Compound & Symmetry & System & Functional & Remark & Arrhenius activation energy at 300 °C of the net-transport (not tracer) diffusivity of Au (across (100)) [eV] & Log10 of the net-transport (not tracer) diffusivity of Au in cm²/s at 100 °C (across (100)) & Log10 of the net-transport (not tracer) diffusivity of Au in cm²/s at 300 °C (across (100)) & Log10 of the net-transport (not tracer) diffusivity of Au in cm²/s at 400 °C (across (100)) & Arrhenius prefactor of the gold net-transport diffusion coefficient perpendicular to (100) [cm²/s] & Activation volume of the net-transport (not tracer) diffusivity of Au (across (100)) [atomic volumes] \\
\hline
AuAl & P2$_{1}$/m & off-stoichiometric, +0.2 at.% Al, cell angle beta = 92 deg & r2SCAN + transition-state theory with r2SCAN vibrations & this method missed its lab check on diffusion in compounds; a lower path may exist & 1.63 & -24.4 & -16.9 & -14.7 & 0.003 & 0.84 \\